Calculated properties

[B3LYP-D4/C-PCM with 12 explicit outer waters] [Bi(NH₂OH)₂(H₂O)₆]3+ (solvent: water), dodecahedral, singlet, ligand bound by 2 O on N, protonated at amine N ×2; ligand, in any protonation state: hydroxylamine: mean bond length from Bi to the ligand's O on N = 2.276 Å, average Bi–OH₂ bond length = 2.648 Å, n_HB donated to outer-shell waters = 14, number of hydrogen bonds donated to the solute by outer-shell water molecules = 2
[optB88-vdW//rev-vdW-DF2] dissociation of cyclo[CH(SiCl)CHCHCHCH]* into cyclo[CH(Si)CHCHCHCH]* and Cl* on Sc/Si-terminated ScSi(010) (c < a < b setting) (remark: not checked against measurements): reaction energy for separately adsorbed reactants and products = -1.96 eV
[ωB97M-V//ωB97X-D3(BJ)] vapor-phase silylation Pt(acac)2 + SiH₂Cl₂ → Pt(SiHCl₂)(acac) + Hacac, Hacac: acetylacetone (enol), acac: acetylacetonate: Eckart tunneling coefficient of the highest-lying transition state at 100 °C = 1, Eckart tunneling coefficient of the highest-lying transition state at 200 °C = 1, Eckart tunneling coefficient of the highest-lying transition state at 300 °C = 1, Eckart tunneling coefficient of the highest-lying transition state at 400 °C = 1
[HSE06 on r2SCAN geometries] a-InGaZnO (In:Ga:Zn = 5:1:6), O atom (bonded to 1 In, 1 Ga and 1 Zn; 3.83 Å from the defect) at an O vacancy (charge +2; the missing O was bonded to 2 In and 2 Zn; nearest metals Zn at 2.1 Å, In at 2.2 Å, In at 2.6 Å, Zn at 2.8 Å and Zn at 3.1 Å) (remark: such values missed their lab check; a learned potential made the glass): C_Q(¹⁷O) = 5.25 MHz
[rev-vdW-DF2//r2SCAN+rVV10] H-terminated diamond(100)-(2×1), one H per dimer atom, after adsorption of 4.0 HCl per nm², removal of one surface atom as CH2(g), surface unit cell of 1.01 nm² (remark: not checked against measurements; a rebuilt layer, which a real surface needn't reach; an upper bound): energy cost of removal at the easiest site found, with any ligands abstracted from the surface = 6.00 eV
[DFT (r2SCAN)] a-InGaZnO (In:Ga:Zn = 10:1:1), O atom (bonded to 3 In; 3.37 Å from the defect) at interstitial H (charge -1; as a hydroxyl; nearest metals In at 2.4 Å, In at 2.7 Å, In at 2.8 Å, Ga at 2.9 Å and In at 3.4 Å) (remark: such values missed their lab check; a learned potential made the glass; the structure isn't a minimum in HSE06; it may ionize in a larger cell; metals trap two of the electrons, and in HSE06 such forms are almost never as stable as charge +1; includes a lasting rearrangement of the glass; the sign means little, as η is near 1): C_Q(¹⁷O) = 3.26 MHz, asymmetry η_Q of the quadrupole coupling tensor = 0.98
[DD-PBE0 on HSE06 geometries] monoclinic HfO2 (P21/c), Y on Hf's site next to Zr on Hf's site, charge +1, spin 1, about C1 symmetry, nucleus: Y with 7 O at 2.16 to 2.37 Å, part of the defect, 2.37 Å from the atom with the most spin (remark: the isotropic part lacks core polarization): ⁸⁹Y isotropic hyperfine coupling constant = 2.20 MHz, A_dip(⁸⁹Y) (A∥ = A_iso + 2A_dip) = 0.21 MHz
[ωB97M-V/SMD//B3LYP-D4] the aqueous cleavage of the Zr-O bond of Zr(OH)3-OZr(OH)3 (a cluster model of ZrO2) by acetic acid, 3 further explicit waters, etchant at 1 mol/L, a path on which the metal first binds the new group (remark: this method missed its lab check; in ωB97M-V/SMD it lies below a neighboring minimum, so is no barrier from that side; includes the metal's uptake of water; the metal may hold too few waters; forms with a further bridge, which can be much lower, were left out): G(TS2) − G(separated reactants) for H transfer at 25 °C = -87.6 kJ/mol
[DFT-PBEsol] cation–anion codoped Pca2₁ Hf₀.₅Zr₀.₅O₂ (Y on 3.12% of cation sites, F on 1.56% of anion sites), fully relaxed Zr₁₆Hf₁₅YO₆₃F supercell, one special quasi-random structure (remark: not checked against measurements): unit-cell parameter a = 5.250 Å, lattice constant b = 5.044 Å, c lattice parameter = 5.070 Å
[ωB97M-V with measured sublimation enthalpies] the reaction MoCp(CO)2(NO)(g) + 21/4 O2(g) → Mo(s) + 4 CO2(g) + 3 CO(g) + 1/2 N2(g) + 5/2 H2O(g) (remark: this method missed its lab check): reaction enthalpy ΔH at T = 298 K = -23.95 eV
[r2SCAN+rVV10] amorphous InGaZnO₄ with 6.9 OH groups/nm², Sn atom (in C2H7O3Sn; bonded to 3 O, and to 2 O of the surface) of the adsorbed product of the step O-Sn(OMe)3* + H2O → O-Sn(OH)(OMe)2* + MeOH (earlier: Sn(OMe)4 monomer binds at O-H and loses OMe as MeOH), coverage 0.86 × 10¹⁴ cm⁻² (remark: one small patch, and a learned potential made the glass; the surface is metastable, as it has a lower form; the product may have lower forms): shortest Sn–O bond = 1.95 Å, max. Sn-O bond distance = 2.09 Å, minimum adsorbate–substrate bond length d(Sn–O) = 1.99 Å, longest Sn–O(surf) bond length = 2.05 Å, vertical offset Δz from the highest non-H atom of the pre-adsorption surface = 0.7 Å
[DFT (r2SCAN)] Hf on Ti's site in amorphous TiSi, mean over sites (remark: not checked against measurements; a learned potential made the glass; sites were chosen for an easy hop of the host's atom): solute–vacancy binding energy for an adjacent Ti vacancy (positive = attraction) = 0.14 eV, activation barrier for a jump into an adjacent vacant Ti site = 1.05 eV, activation energy of the vacancy hop relative to that of Ti itself (difference in barriers minus vacancy binding) = -0.04 eV